{"compound": "triclinic Pd2CrO6", "space_group": "P-1, #2", "method": "HSE06", "ε∞": 7.64, "refractive index n": 2.76, "birefringence δ": 1.380, "below-bandgap Fresnel reflectance": 0.220, "electronic polarisability [Å³ per formula unit]": 16.5}
{"compound": "monoclinic Sr2Bi2O2Se3", "space_group": "C2/m, #12", "method": "HSE06 with spin–orbit coupling", "Seebeck coefficient α (undoped, direction of maximum σ, T = 600 K) [μV K⁻¹]": -485, "Seebeck coefficient α (undoped, direction of maximum σ, T = 900 K) [μV K⁻¹]": -285, "Seebeck coefficient S of the undoped material at 600 K along the axis of second-highest conductivity [μV K⁻¹]": 874, "Seebeck coefficient S of the undoped material at 900 K along the axis of second-highest conductivity [μV K⁻¹]": 679, "Seebeck coeff. (intrinsic, 3rd most conductive direction, 600 K) [μV K⁻¹]": 1126, "Seebeck coeff. (intrinsic, 3rd most conductive direction, 900 K) [μV K⁻¹]": 821}
{"compound": "monoclinic PdSeO3", "space_group": "P21/m, #11", "system": "at 300 K", "method": "r2SCAN+rVV10", "lattice thermal conductivity along the a axis [W m⁻¹ K⁻¹]": 12, "lattice thermal conductivity κl in the b direction [W m⁻¹ K⁻¹]": 11, "lattice thermal conductivity along [001] [W m⁻¹ K⁻¹]": 3.3}
{"compound": "RbGe3TaO9", "space_group": "P-6c2", "method": "r2SCAN", "remark": "signs depend on the cell's orientation", "linear electrooptic coefficient r22 (ionic term) [pm/V]": -0.67}